Calculated properties

- Cr1 Fe1 O9 P1 Rb1 Tl1 V1 (space group No. 12): r2SCAN+U computed energy gap 1.83 eV
- AlB2-type ThNi2: r2SCAN computed energy gap 0.00 eV
- O28 Sb5 Y11 (space group No. 6): HSE06 computed energy gap 3.47 eV
- Pb1 Se4 Sr3 (space group No. 63): HSE06 computed energy gap 1.28 eV
- Ba3 Mo2 Nb2 O12 (space group No. 141): r2SCAN computed energy gap 0.19 eV
- NbBO4 (space group I41/a): HSE06 computed energy gap 4.00 eV
- Ta5C3 (space group R-3m): r2SCAN computed energy gap 0.00 eV
- SrY2Te4 (space group Pnma): HSE06 computed energy gap 1.45 eV
- T′-Nd2CuO4 (space group No. 139): HSE06 (remark: 4f levels left out) computed energy gap 2.34 eV
- Al25 La1 O38 (space group No. 187): HSE06 computed energy gap 1.18 eV
- S4 Y2 Zn1 (space group No. 62): r2SCAN computed energy gap 2.77 eV
- NaNbO3 (space group Cmcm): r2SCAN computed energy gap 2.88 eV; vs observed: NaNbO3 (Pbcm): band gap = 3.48 eV
- Ge1 Mn1 N5 Si2 (space group No. 11): r2SCAN computed energy gap 1.91 eV
- BaBiVO5 (space group Cm): G0W0 with spin-orbit coupling computed energy gap 4.21 eV
- As3 Mn12 P1 Te6 (space group No. 8): HSE06 computed energy gap 1.63 eV
- Co2NBr (space group C2): HSE06 computed energy gap 1.82 eV
- infinite-layer CaCuO2: HSE06 computed energy gap 2.36 eV; vs observed: band gap = 1.5 eV
- F6 Nb1 Zn1 (space group No. 14): r2SCAN computed energy gap 0.72 eV
- N2 O1 Sr2 (space group No. 141): HSE06 computed energy gap 1.55 eV
- Ga2 Li1 Na1 Te4 (space group No. 82): DD-RSH-CAM with spin-orbit coupling computed energy gap 2.76 eV
- Fe2 S8 Si1 Zn3 (space group No. 7): r2SCAN computed energy gap 1.30 eV
- K3 Sb2 Sm1 (space group No. 206): HSE06 (remark: 4f levels left out) computed energy gap 1.98 eV
- Cu2 O5 Ru1 (space group No. 1): HSE06 computed energy gap 1.63 eV
- Hg1 P1 Rb2 (space group No. 166): HSE06 computed energy gap 1.88 eV
- CaCO3 (space group P21/c): an optimally tuned hybrid computed energy gap 9.31 eV
- Ga2 H4 K1 Mn1 Na2 O10 (space group No. 1): r2SCAN computed energy gap 1.15 eV
- Ge1 Mo1 O5 (space group No. 12): r2SCAN+rVV10 computed energy gap 1.61 eV
- Mn3Cu4Si (space group C2): r2SCAN computed energy gap 0.00 eV
- Cd2 In3 Pt2 (space group No. 36): r2SCAN computed energy gap 0.00 eV
- Cu2Ge2MoTe5 (space group P2/c): r2SCAN+rVV10 computed energy gap 0.00 eV
- B1 S3 Sb1 Se1 (space group No. 2): r2SCAN+rVV10 computed energy gap 0.78 eV
- Ba1 Hf1 Se3 (space group No. 185): r2SCANh computed energy gap 0.98 eV